formula	case	theory	remark	result
clean Mo(110) surface	reaction NMe3 → C3H8N* + H* (by C-H scission; NMe3 = trimethylamine), lateral cell area: 1.12 nm²	rev-vdW-DF2//r2SCAN+rVV10	r2SCAN+rVV10 missed its lab check on barriers	transition-state energy relative to the adsorbed state 0.58 eV; ΔE_TS (vs. separated reactants) -0.59 eV
bare W(110)	reaction HfCp(NMe2)3 → Hf(C5H5)(NMe2)2* + NMe2* (HfCp(NMe2)3 = (cyclopentadienyl)tris(dimethylamido)hafnium), 1.13 nm² cell	RPBE//r2SCAN+rVV10	r2SCAN+rVV10 missed its lab check on barriers; crowded by its periodic images; the adsorbed molecule has a nearly broken bond	transition-state energy relative to the adsorbed state 1.16 eV
clean GaAs(001) with the c(4×4)β reconstruction	reaction Ga(C2H5)3(g) → Ga(C2H5)2* + C2H5* (dissociative adsorption) at the two atoms of one dimer (bare As and bare As), dimer in the middle position of its block, in-plane cell area 1.28 nm²	rev-vdW-DF2//r2SCAN+rVV10	r2SCAN+rVV10 missed its lab check on barriers	forward reaction barrier from the adsorbed state 1.36 eV; relative energy of the transition state (zero = separated reactants) 0.63 eV; barrier for the reverse reaction 1.88 eV; overall activation energy, largest rise from any state to a later one 1.36 eV
non-crystalline TiO2 with 4.1 surface OH groups per square nanometer	reaction O-H* + MoCl5 → O-MoCl4* + HCl, lateral cell area: 1.46 nm²	rev-vdW-DF2//r2SCAN+rVV10	r2SCAN+rVV10 missed its lab check on barriers; includes a surface proton's move; one patch of a glass that a learned potential made	transition-state energy relative to the adsorbed state 0.50 eV
noncrystalline SiO2 surface with 4.1 OH per 100 Å²	etch step (*O)SiF3 + FNO(g) → *ONO + SiF4(g) (FNO breaking the last Si-O back bond; once the site has reacted with 2 HF), initial d(Si-F) = 1.56, 1.57, 1.57 Å and d(Si-O) = 1.60 Å at the reacting Si, 1.60 Å bond broken, cell area 1.45 nm²	rev-vdW-DF2//r2SCAN+rVV10	r2SCAN+rVV10 missed its lab check on barriers; a lower path may exist; one patch of a glass that a learned potential made; one site of one small amorphous model; the surface is metastable, as it has a lower form	ΔE‡ relative to the adsorbed reactants 0.38 eV; transition state energy E_TS referenced to the free reactants 0.00 eV; back-reaction barrier from an intermediate 0.31 eV; overall activation energy (maximum energy rise from any state to any later state, desorption included) 0.38 eV
Ge(100)-(2×1), with one H on each dimer atom	etch step (*Ge)2(*GeH)GeH + H2O(g) + NH3(g) → (*Ge)2(*GeH)Ge(OH) + H2(g) + NH3(g) (H2O replacing H, with NH3 as the proton's relay), 1.28 nm² cell	HSE06-D3(BJ)//r2SCAN+rVV10 with a CCSD(T) cluster correction	r2SCAN+rVV10 missed its lab check on barriers	ΔE‡ relative to the adsorbed reactants 1.84 eV; transition state energy E_TS referenced to the free reactants 1.21 eV; reverse barrier height measured from the adsorbed product state 1.57 eV; overall activation energy (maximum energy rise from any state to any later state, desorption included) 1.84 eV
non-crystalline HfO2 with 6.7 surface OH groups per square nanometer	reaction Hf(MeCp)2Me2 → Hf(MeCp)2Me* + Me* (Hf(MeCp)2Me2 = dimethylbis(methylcyclopentadienyl)hafnium), lateral cell area: 1.19 nm²	rev-vdW-DF2//r2SCAN+rVV10	r2SCAN+rVV10 missed its lab check on barriers; a lower path may exist; crowded by its periodic images; one patch of a glass that a learned potential made; other bonds change too	transition-state energy relative to the adsorbed state 1.52 eV
Si(100)-2×1:Cl, with a single Cl on every dimer atom	reaction SiH4 → SiH3* + H* (opening one of the surface's Si-Si bonds), lateral cell area: 1.18 nm²	rev-vdW-DF2//r2SCAN+rVV10	r2SCAN+rVV10 missed its lab check on barriers	transition-state energy relative to the adsorbed state 2.16 eV; ΔE_TS (vs. separated reactants) 2.03 eV
H-covered (0001) surface of GaN	reaction GaCl3(g) + H* → GaCl2* + HCl(g) (exchange with a surface group; the molecule's Cl atom bonds to the surface group's H atom, and the rest of the molecule stays on the surface) at a surface Ga atom, 3/4 ML H, 1.05 nm² supercell	RPBE//r2SCAN+rVV10	not checked against measurements; a lower path may exist	forward reaction barrier from the adsorbed state 1.59 eV; relative energy of the transition state (zero = separated reactants) 1.07 eV; activation energy of the reverse reaction starting from the adsorbed products 1.20 eV
otherwise H-covered 4H-SiC(0001) with bilayer steps	reaction N2(g) → N2* (addition to dangling bonds; one N atom bonds to each site) at two neighbouring atoms of a step's edge (bare C and bare C), 2.62 nm² cell	rev-vdW-DF2//r2SCAN+rVV10	r2SCAN+rVV10 missed its lab check on barriers; a spin crossing wasn't calculated; its electronic state is in doubt	forward reaction barrier from the adsorbed state 0.91 eV; relative energy of the transition state (zero = separated reactants) 0.79 eV; reverse activation barrier with an intermediate as starting state 0.82 eV; overall activation energy, largest rise from any state to a later one 0.91 eV
clean Si(001)-2×1 whose outermost atomic layer is Ge	reaction Si (second layer) + Ge (top layer) → Si (top layer) + Ge (second layer) (direct exchange between the top two layers; the two bonded atoms swap places directly, with no adatom or vacancy to help), 2.36 nm² slab cell	rev-vdW-DF2//r2SCAN+rVV10	not checked against measurements	forward activation energy 1.43 eV; barrier for the reverse reaction 1.06 eV; overall activation energy, largest rise from any state to a later one 1.45 eV
Nb(110) with 0.8 Cl/nm² on the terrace	etch step *NbOCl + *Cl → NbOCl2(g) (the Nb is an adatom, and takes Cl from the terrace), lateral cell area of 1.23 nm²	RPBE//r2SCAN+rVV10	not checked against measurements; the saddle may be that of another motion	barrier height 0.42 eV; E_TS − E_intermediate for the reverse step 0.27 eV